When C on S's site next to P on S's site in 2H-MoS2 [P63/mmc] (2H polytype, at the measured lattice, charge -1, atom: Mo with 1 C at 2.01 Å, 4 S at 2.38 to 2.39 Å and 1 P at 2.43 Å, 2.0 Å from the defect) is calculated with r²SCAN, the QTAIM atomic charge of Mo in the ground state is 1.26 e and the change in Mo Bader charge relative to the perfect crystal is 0.00 e.
We ran r²SCAN on Mo interstitial in a-WO₃ (charge +6 e, most stable site in each amorphous cell, cell-averaged) (remark: a learned potential made the glass) and found that its net atomic charge of Mo from Bader analysis is 2.80 e and its N↑ − N↓ is 0.0 μ_B.
We ran r²SCAN on a Mo atom (bonded to 2 O at 2.06 to 2.09 Å and 9 Mo at 2.64 to 3.48 Å; bonded to the added O; in the electrode's outer plane) at interstitial O (1.5 Å outside the electrode's outer plane) in a stack of Mo(110)/m-HfO₂(010)/Mo(110) MIM structure with 5.6 added oxygen atoms per nm² (remark: one small model of the interface) and found that its topological (Bader) charge of Mo in the ground state is 0.56 e.
When a Mo-on-Ru substitution in RuSi [Pm3̄m] is calculated with r²SCAN, the q_Bader(Mo) is 0.00 e, the Mo magnetic moment is 0 μ_B, the trace of the relaxation volume tensor is 1.7 Å³, the nearest Mo–Si separation is 2.52 Å and the nearest Mo–Ru separation is 2.98 Å.
We ran r2SCAN on r2SCAN+rVV10 geometries on a Mo atom (in ClMoO2; bonded to 2 O and Cl, and to N and O of the surface) of the adsorbed product of the step N-H* + MoO2Cl2 → N-MoO2Cl* + HCl on amino-functionalized (001) facet of monoclinic-phase HfO₂, carrying 3.8 NH₂ bridges and 3.8 OH bridges per nm² (adsorbed at an areal density of 0.95/nm²) (remark: the surface is metastable, as it has a lower form; the product may have lower forms; less sure, as electrons probably drifted into a level that the hole pulls down) and found that its Bader atomic charge q(Mo) in the core-hole final state, hole charge counted is 2.21 e and its Bader electrons gained by the adsorbate upon core-hole creation (overestimates the charge transfer) is 0.63.
When a surface Mo atom (bonded to 10 Mo, and to 2 C of the adsorbate; 0.1 Å above the adsorbate-free surface's top heavy atom; one of 4 alike) beside reacted Hf(MeCp)2Me(OMe) (rearranged) on bare Mo(110) (coverage 0.65 per nm²) is calculated with r2SCAN on r2SCAN+rVV10 geometries (remark: other products may be lower), the Q_Bader of Mo (ground state) is 0.25 e, the Bader atomic charge q(Mo) in the core-hole final state, hole charge counted is -0.20 e and the range of initial-state Mo 3d5/2 core-level shifts among like atoms (max − min) is 0.37 eV.